DFT results

Crystal & Symmetry & System & Functional & Cell volume per atom [Å³ per atom] \\
\hline
Ba2SrWO6 & R-3 & - & PET-OMAD-S (machine-learned potential) & 15.6 \\
ZrCdGa2 & P4/mmm & P = 1.5 GPa & PBEsol & 17.5 \\